Calculated properties

Gd2O2Se in P-3m1 was studied in PBE+U, where its magnetization M equals 2.80 μB/atom.
In2AsSb in Cm was studied in PBEsol, where its density ρ equals 7.180 g/cc, its mean nearest-neighbour (NN) spacing equals 2.803 Å, its lattice constant a equals 6.348 Å, its cell length b equals 5.682 Å, its c equals 6.286 Å and its β angle of the conventional unit cell equals 119.6 degrees.
Within HSE03, monoclinic SnGeSi$_4$N$_8$ in No. 6 is found to have a calculated E$_g$ of 3.99 eV.
Within PBE, rhombohedral Y$_2$Al$_2$BN$_5$ in No. 160 (cell parameters taken from Sc$_2$Al$_2$BN$_5$) is found to have a mean nearest-neighbour (NN) spacing of 1.815 Å and a mean bond length between the Y site and its 4 nearest neighbours of 2.114 Å.
Within PBEsol, orthorhombic Pb$_2$TiSnO$_6$ in No. 25 ((100) in-plane biaxial strain of -1%) is found to have a m$_h$* (harmonic average over directions) of 0.531 m0, a total energy per atom referenced to zero strain of 2.149 meV/atom and an avg. in-plane stress (+ = tension) of -2.380 GPa.
tetragonal SnSi$_9$ in No. 119 was studied in PBE, where its calculated E$_g$ equals 0.28 eV.
orthorhombic H$_2$HgSiO$_4$ in No. 26 was studied in r²SCAN, where its m$_h$* (harmonic average over directions) equals 1.615 m0.
Within r²SCAN, orthorhombic Sc$_5$In$_3$N$_8$ in No. 25 (uniaxial [010] strain of +2.4%, laterally clamped) (remark: doubtful) is found to have a m$_h$* (harmonic average over directions) of 0.621 m0.
Within PBEsol, rhombohedral CuGaSTe in No. 160 (+1% uniaxial deformation along [0001]) (remark: doubtful) is found to have a distance from sulfur to the closest atom in its first coordination shell of 2.219 Å.
Within PBEsol, tetragonal Ti$_2$PdZn in No. 123 ((001) in-plane biaxial strain of -2%) is found to have a lattice constant a of 3.125 Å, a c of 6.139 Å, a density ρ of 7.408 g/cc, a mean nearest-neighbour (NN) spacing of 2.687 Å, a distance from zinc to the closest atom in its first coordination shell of 2.683 Å and a largest Zn–ligand distance in the first coordination shell of 3.125 Å.
Nb2WCN2 in Pm was studied in r²SCAN, where its density of states within about 0.2 eV of the Fermi energy equals 0.172 states/eV per atom.
Within PBE, SnSiO4 in P-421m is found to have an E$_{form}$ of -2.02 eV/atom.